{"formula": "Sc3RhCu2", "case": "(10-10) film, about 8 Å thick ({211} on the underlying cubic axes), with Ni for the outermost Cu", "xc": "GGA-PBEsol", "mean distance to the closest neighbouring atom [angstrom]": 2.588, "thickness between the outermost atoms [angstrom]": 6.484, "nearest-neighbor distance between a substituted site and the rest of the film [angstrom]": 2.405}
{"formula": "TiV2(110) slab", "sg": "I4/mmm, tetragonal", "case": "6.4 Å thin film", "xc": "r2SCAN meta-GGA", "mean distance to the closest neighbouring atom [angstrom]": 2.492, "geometric slab thickness excluding atomic radii [angstrom]": 4.179, "minimum nearest-neighbour distance [angstrom]": 2.418}
{"formula": "B2 TiRu(110) slab", "sg": "Pm-3m, cubic", "case": "12.9 Å thin film", "xc": "r2SCAN meta-GGA", "mean distance to the closest neighbouring atom [angstrom]": 2.608, "geometric slab thickness excluding atomic radii [angstrom]": 10.88, "minimum nearest-neighbour distance [angstrom]": 2.520}
{"formula": "IrSn4", "sg": "Ccce", "case": "(010) surface, 11.5 Å film", "xc": "r2SCAN meta-GGA", "mean distance to the closest neighbouring atom [angstrom]": 2.738, "geometric slab thickness excluding atomic radii [angstrom]": 8.859, "minimum nearest-neighbour distance [angstrom]": 2.694}
{"formula": "In5N2PAs2(11-20) slab", "sg": "R3m, rhombohedral", "case": "3.9 Å thin film", "xc": "r2SCAN meta-GGA", "mean distance to the closest neighbouring atom [angstrom]": 2.308, "geometric slab thickness excluding atomic radii [angstrom]": 3.163, "minimum nearest-neighbour distance [angstrom]": 2.053}
{"formula": "arsenopyrite-type FeAsTe(010) slab", "case": "9.1 Å thin film", "xc": "r2SCAN meta-GGA", "mean distance to the closest neighbouring atom [angstrom]": 2.359, "geometric slab thickness excluding atomic radii [angstrom]": 7.908, "minimum nearest-neighbour distance [angstrom]": 2.246}
{"formula": "ordered In0.75Al0.25N(11-20) slab", "sg": "R-3m, rhombohedral", "case": "6.4 Å thin film", "xc": "r2SCAN meta-GGA", "mean distance to the closest neighbouring atom [angstrom]": 2.080, "geometric slab thickness excluding atomic radii [angstrom]": 4.963, "minimum nearest-neighbour distance [angstrom]": 1.850}
{"formula": "Au2Ag3(10-11) slab", "sg": "R-3m, rhombohedral", "case": "9.9 Å thin film", "xc": "r2SCAN meta-GGA", "mean distance to the closest neighbouring atom [angstrom]": 2.831, "geometric slab thickness excluding atomic radii [angstrom]": 9.174, "minimum nearest-neighbour distance [angstrom]": 2.812}
{"formula": "ScPtSn", "case": "(110) film, about 9 Å thick, with Pd for the outermost Pt", "xc": "GGA-PBEsol", "mean distance to the closest neighbouring atom [angstrom]": 2.645, "thickness between the outermost atoms [angstrom]": 6.697, "nearest-neighbor distance between a substituted site and the rest of the film [angstrom]": 2.641}
{"formula": "LiTlCl4", "sg": "C2/m, monoclinic", "case": "freestanding sheet, 3L", "xc": "HSE06+D3", "mean distance to the closest neighbouring atom [angstrom]": 2.493, "thickness between the outermost atoms [angstrom]": 14.96, "mean spacing of neighbouring layers [angstrom]": 6.005}
{"formula": "Rh2AsSb", "sg": "P21/c", "case": "(001) surface, 11.5 Å film", "xc": "r2SCAN meta-GGA", "mean distance to the closest neighbouring atom [angstrom]": 2.469, "geometric slab thickness excluding atomic radii [angstrom]": 11.18, "minimum nearest-neighbour distance [angstrom]": 2.319}
{"formula": "PbMn2I6", "sg": "C2/m, monoclinic", "case": "freestanding sheet, 1-layer slab", "xc": "HSE06+D3", "mean distance to the closest neighbouring atom [angstrom]": 2.956, "thickness between the outermost atoms [angstrom]": 3.639, "cell parameter a [angstrom]": 4.266, "b lattice parameter [angstrom]": 22.67}
{"formula": "Co3PdNi6(010) slab", "sg": "P21/m, monoclinic", "case": "3.5 Å thin film", "xc": "GGA-PBEsol", "mean distance to the closest neighbouring atom [angstrom]": 2.344, "geometric slab thickness excluding atomic radii [angstrom]": 2.095, "minimum nearest-neighbour distance [angstrom]": 2.315}
{"formula": "HfCoSi(100) slab", "sg": "P4/nmm, tetragonal", "case": "11.1 Å thin film", "xc": "r2SCAN meta-GGA", "mean distance to the closest neighbouring atom [angstrom]": 2.406, "geometric slab thickness excluding atomic radii [angstrom]": 9.514, "minimum nearest-neighbour distance [angstrom]": 2.243}
{"formula": "Ti3TaMn2", "case": "slab cut parallel to the (101) plane, ~11 Å thick, indexed on the ordered crystal's axes, outermost Mn replaced by Re", "xc": "GGA-PBEsol", "mean distance to the closest neighbouring atom [angstrom]": 2.474, "thickness between the outermost atoms [angstrom]": 10.15, "nearest-neighbor distance between a substituted site and the rest of the film [angstrom]": 2.423}
{"formula": "PdBiTe", "sg": "P213", "case": "(001) surface, 10.0 Å film", "xc": "r2SCAN meta-GGA", "mean distance to the closest neighbouring atom [angstrom]": 2.716, "geometric slab thickness excluding atomic radii [angstrom]": 8.231, "minimum nearest-neighbour distance [angstrom]": 2.681}
{"formula": "Ni5Si2(010) slab", "sg": "Cccm, orthorhombic", "case": "11.0 Å thin film", "xc": "r2SCAN meta-GGA", "mean distance to the closest neighbouring atom [angstrom]": 2.243, "geometric slab thickness excluding atomic radii [angstrom]": 10.28, "minimum nearest-neighbour distance [angstrom]": 2.204}
{"formula": "Cs2OsCl6", "sg": "Fm-3m", "case": "(111) surface, 11.7 Å film", "xc": "r2SCAN meta-GGA", "mean distance to the closest neighbouring atom [angstrom]": 2.628, "geometric slab thickness excluding atomic radii [angstrom]": 8.761, "minimum nearest-neighbour distance [angstrom]": 2.343}
{"formula": "Ru7Co(11-20) slab", "sg": "P-6m2, hexagonal", "case": "5.4 Å thin film", "xc": "GGA-PBEsol", "mean distance to the closest neighbouring atom [angstrom]": 2.485, "geometric slab thickness excluding atomic radii [angstrom]": 3.812, "minimum nearest-neighbour distance [angstrom]": 2.367}
{"formula": "WZnAl2(100) slab", "sg": "I-4m2, tetragonal", "case": "3.7 Å thin film", "xc": "r2SCAN meta-GGA", "mean distance to the closest neighbouring atom [angstrom]": 2.554, "geometric slab thickness excluding atomic radii [angstrom]": 2.210, "minimum nearest-neighbour distance [angstrom]": 2.521}
{"formula": "YHf2N3(11-20) slab", "sg": "P-3m1, trigonal", "case": "6.5 Å thin film", "xc": "r2SCAN meta-GGA", "mean distance to the closest neighbouring atom [angstrom]": 2.118, "geometric slab thickness excluding atomic radii [angstrom]": 5.664, "minimum nearest-neighbour distance [angstrom]": 2.030}
{"formula": "W8Ru(100) slab", "sg": "I4/mmm, tetragonal", "case": "9.4 Å thin film", "xc": "r2SCAN meta-GGA", "mean distance to the closest neighbouring atom [angstrom]": 2.619, "geometric slab thickness excluding atomic radii [angstrom]": 7.581, "minimum nearest-neighbour distance [angstrom]": 2.578}
{"formula": "La5GaSe4(100) slab", "sg": "I4/m, tetragonal", "case": "9.6 Å thin film", "xc": "r2SCAN meta-GGA", "mean distance to the closest neighbouring atom [angstrom]": 2.970, "geometric slab thickness excluding atomic radii [angstrom]": 8.868, "minimum nearest-neighbour distance [angstrom]": 2.891}
{"formula": "ordered In0.8Ga0.2As0.8Sb0.2(010) slab", "sg": "Cm, monoclinic", "case": "6.5 Å thin film", "xc": "r2SCAN meta-GGA", "mean distance to the closest neighbouring atom [angstrom]": 2.586, "geometric slab thickness excluding atomic radii [angstrom]": 5.202, "minimum nearest-neighbour distance [angstrom]": 2.430}
{"formula": "ordered In0.2Ga0.6Al0.2Sb(010) slab", "sg": "Cm, monoclinic", "case": "8.8 Å thin film", "xc": "HSE06 hybrid DFT", "mean distance to the closest neighbouring atom [angstrom]": 2.667, "geometric slab thickness excluding atomic radii [angstrom]": 7.318, "minimum nearest-neighbour distance [angstrom]": 2.633}
{"formula": "Co2Fe(101) slab", "sg": "I4/mcm, tetragonal", "case": "5.1 Å thin film", "xc": "GGA-PBEsol", "mean distance to the closest neighbouring atom [angstrom]": 2.291, "geometric slab thickness excluding atomic radii [angstrom]": 4.043, "minimum nearest-neighbour distance [angstrom]": 2.270}
{"formula": "orthorhombic CoSe2", "sg": "Pnnm", "case": "(010) surface, 17.2 Å film", "xc": "r2SCAN meta-GGA", "mean distance to the closest neighbouring atom [angstrom]": 2.336, "geometric slab thickness excluding atomic radii [angstrom]": 16.18, "minimum nearest-neighbour distance [angstrom]": 2.235}
{"formula": "TaAsO5", "case": "slab cut parallel to the (100) plane, ~10 Å thick, indexed on the ordered crystal's axes, outermost O replaced by Se", "xc": "GGA-PBEsol", "mean distance to the closest neighbouring atom [angstrom]": 1.810, "thickness between the outermost atoms [angstrom]": 10.89, "nearest-neighbor distance between a substituted site and the rest of the film [angstrom]": 2.190}
{"formula": "Ni7Si3(100) slab", "sg": "C2/m, monoclinic", "case": "6.0 Å thin film", "xc": "r2SCAN meta-GGA", "mean distance to the closest neighbouring atom [angstrom]": 2.329, "geometric slab thickness excluding atomic radii [angstrom]": 4.590, "minimum nearest-neighbour distance [angstrom]": 2.264}
{"formula": "Ni4Au3(101) slab", "sg": "I4/mmm, tetragonal", "case": "8.2 Å thin film", "xc": "r2SCAN meta-GGA", "mean distance to the closest neighbouring atom [angstrom]": 2.457, "geometric slab thickness excluding atomic radii [angstrom]": 7.222, "minimum nearest-neighbour distance [angstrom]": 2.326}
{"formula": "Hf2Pt3Pd", "sg": "P4mm", "case": "(110) surface, 9.7 Å film", "xc": "r2SCAN meta-GGA", "mean distance to the closest neighbouring atom [angstrom]": 2.707, "geometric slab thickness excluding atomic radii [angstrom]": 7.172, "minimum nearest-neighbour distance [angstrom]": 2.663}
{"formula": "ScTaCo2Bi2(010) slab", "sg": "Pmn21, orthorhombic", "case": "8.6 Å thin film", "xc": "HSE06 hybrid DFT", "mean distance to the closest neighbouring atom [angstrom]": 2.500, "geometric slab thickness excluding atomic radii [angstrom]": 7.037, "minimum nearest-neighbour distance [angstrom]": 2.271}